First-principles data

Q: What does r²SCAN+D3(BJ) give for STeW (R3m, #160) (+2% isotropic strain within the (0001) plane)?
A: The lowest optical phonon at the zone centre (negative if imaginary) is 21.19 cm⁻¹.

Task: estimate the PBEsol result for GeMg₃O (Pm3̄m, #221).
Answer: lowest optical phonon at the zone centre (negative if imaginary) 155.2 cm⁻¹